Q: What does HSE06-D3(BJ)//r2SCAN+rVV10 give for the reaction Hf* + 4 F* + 2 Zn(C2H5)2(g) → Hf vacancy + HfF2(C2H5)2(g) + 2 ZnF(C2H5)(g) at a top Hf atom (originally bonded to 6 F; already out on the surface, 6.3 Å from its lattice site) on fluorinated monoclinic HfO2(-111) surface at a F coverage of 18.3 nm⁻² (for a reconstructed variant of the surface, lateral cell area 1.31 nm²) (remark: r2SCAN+rVV10 missed its lab check on which materials etch; the surface has many rebuilt forms, and lower ones may exist; the surface is metastable, as it has a lower form)?
A: The energy change of the overall reaction per etched atom is 4.65 eV.